DFT results

compound & space group & case & theory & single stable charge state of the dopant [e] \\
\hline
Ga7AlAs8 & F-43m & N on As's site, an ordered alloy, on the 16e site with 1 Al + 3 Ga neighbours at a mean 2.45 Å & r2SCAN with HSE06 band edges & 0.00 \\